First-principles data

Calculations on an O atom (neighbours Ga at 1.82 Å (which has 4 O), Ga at 1.86 Å (4 O), In at 2.06 Å (6 O)) in amorphous InGaZnO4 (defect-free, quenched sample 3, 1 eV broadening, energy scale calibrated to ZnO's measured peak) with r2SCAN with half a core hole (remark: such values missed their lab check; a learned potential made the glass) yield an onset of the O K-edge absorption (where the cross-section reaches 0.25 Mb) of 532.55 eV, a centroid of the O K-edge absorption (over 528 to 548 eV) of 539.48 eV, a peak energy of the O K-edge absorption (1st of 3 peaks) of 534.8 eV, a peak energy of the O K-edge absorption (2nd of 3 peaks) of 539.6 eV and a peak energy of the O K-edge absorption (3rd of 3 peaks) of 545.7 eV.